First-principles data

[optB88-vdW] Ta3W4Cr in P4/mmm, Mo substituting for W (14-fold site), 1 in 16: electronic density of states near the Fermi level (within about 0.4 eV) = 0.567 states/eV per atom